At the DFT (r2SCAN) level, Sc7Hf2 [P-31m] shows a formation energy from the elements of 0.07 eV per atom.

At the r2SCAN+SOC level, a (001)-oriented RaPo surface [No. 225] (slab thickness = 14.6 Å) (remark: doubtful: it includes the strain energy of another functional's geometry) shows a surface energy γ of 0.25 J m-2.